missing O atom with H added, near the boundary of amorphous Al2O3 on amorphous InGaZn4O7, depth in a-InGaZn4O7 = 0.2 Å, relative to interface 2; DFT-r2SCAN (remark: one site in one model; a lower structure may be missing; the passivant doesn't stay bonded at the defect; includes a wider rearrangement of the stack; not checked against measurements); H dissociation energy to interstitial H 6.9 Å into a-InGaZn4O7, E_F at the VBM of a-InGaZn4O7: 0.19 eV; binding energy (positive if bound) relative to interstitial H 6.9 Å into the amorphous InGaZn4O7, Fermi level at mid-gap of amorphous InGaZn4O7: 0.19 eV; binding energy of H relative to interstitial H at 6.9 Å into the amorphous InGaZn4O7, positive for bound, E_F at the a-InGaZn4O7 CBM: 0.19 eV
In3AlAs4 (P-43m), Sb on In's site, an ordered alloy; DD-RSH-CAM (remark: spin-orbit coupling matters here, and is left out); (+/2+) level relative to the valence band maximum: 0.77 eV; (+/2+) level's depth below the conduction band minimum: 0.38 eV; (0/+) level relative to the valence band maximum: 1.11 eV; (0/+) level's depth below the conduction band minimum: 0.04 eV
polar orthorhombic (Pca21) Hf0.5Zr0.5O2 with Ga on 6.25% of the cation sites and F on 3.12% of the anion sites, stress-free, one quasi-random Hf15Zr15Ga2O62F2 cell, lowest unconstrained path found for polarization reversal in 32 formula units; r²SCAN+rVV10 (remark: not checked against measurements); energy barrier to polarisation reversal, ΔE_b: 44.3 meV per formula unit
rupture of the Si–N linkage of Si(NH2)3-N(SiH3)2, a molecular model of silicon nitride, by HF together with acetic acid in aqueous medium, 3 extra explicit H2O, [preassociated etchant] = 1 M, associative mechanism; ωB97M-V/SMD//B3LYP-D4 (remark: this method missed its lab check); electronic energy of the product complex relative to the isolated reactants: -184.1 kJ mol⁻¹
an extra V atom in amorphous SiO2, charge +1, mean over cells' lowest sites; DFT-r2SCAN (remark: this method missed its lab check; a learned potential made the glass); distance between V and the closest atom: 2.19 Å
gas-phase dissociative ionization e⁻ + GeH3(SiMe3) → GeH2(SiMe3)⁺ + H + 2 e⁻; PBE0-D3(BJ)//ωB97X-D3(BJ) (remark: not checked against measurements); thermodynamic threshold (T = 0 K): 10.23 eV
4H-SiC (P63mc), Zn on C's site, 4H polytype, hexagonal (h) C site, neutral, 2 unpaired electrons, averaged over directions; PBEsol (partly with r²SCAN force constants) + T-matrix and Boltzmann transport (remark: the same calculation in r2SCAN missed its lab check; leaves out scattering by the defect's spin or reorientation; may not be converged in the phonon mesh; from a small supercell, whose images affect the defect strongly; sensitive to a small gap between the defect's levels); lattice thermal conductivity κ_L (300 K, 1e17 defects/cm³): 419 W/(m K); lattice component of the thermal conductivity at room temperature with 1 × 10¹⁸ defects per cm³: 378 W/(m K); phonon contribution to the thermal conductivity at room temperature with 1 × 10¹⁹ defects per cm³: 259 W/(m K); lattice thermal conductivity at room temperature for a defect concentration of 1 × 10²⁰ cm⁻³: 117 W/(m K)
slab model of the orthorhombic Pca21 HfO2 (101) surface (free-standing, 8 cation layers), polar c axis, coverage of 1 NH3 per 36 Å² on each face; one-shot HSE06 on r²SCAN+rVV10 orbitals and geometries (remark: this method missed its lab check; it may have no barrier to the lower form; sensitive to the arrangement of H; only metastable; the k-mesh can miss a band edge); ionization energy from the bulk VBM at the positive polar surface: 6.19 eV; bulk-based ionization potential (IP) of the negative polar face: 8.44 eV
lone copper adatom on a pseudomorphic Ta monolayer film on W(110); r²SCAN+rVV10 (remark: not checked against measurements; the added element's arrangement is assumed); adatom migration barrier for hopping in the most favorable direction: 0.287 eV
CH3CCH(ads) on the mixed Si–Ti termination of C54-TiSi2(131) (unit cell edges a < b < c); detailed balance with unit sticking on optB88-vdW//rev-vdW-DF2 (remark: the same calculation in rev-vdW-DF2 missed its lab check on binding energies); log10 of the desorption rate constant in s⁻¹ at 200 °C: -10.7; log10 of the desorption rate constant in s⁻¹ at 300 °C: -5.8; log10 of the desorption rate constant in s⁻¹ at 400 °C: -2.3
gas-phase conversion of In(CH3)3 to In(CH3O)(CH3)2 via protonolysis by CH3OH with release of CH4; ωB97M-V//ωB97X-D3(BJ); molar reaction enthalpy Δ_rH at T = 298 K: -68.6 kJ mol⁻¹; Gibbs free energy of reaction at 100 °C and 1 bar: -58.1 kJ mol⁻¹; Gibbs free energy of reaction at 200 °C and 1 bar: -55.1 kJ mol⁻¹; Gibbs free energy of reaction at 300 °C and 1 bar: -52.0 kJ mol⁻¹; Gibbs free energy of reaction at 400 °C and 1 bar: -48.8 kJ mol⁻¹
decomposition SiH2I2* → SiH2I* + I* over Si-terminated PtSi(011), indexed with b < a < c; RPBE//rev-vdW-DF2 (remark: not checked against measurements); surface reaction energy ΔE, each adsorbate in its own cell: -1.57 eV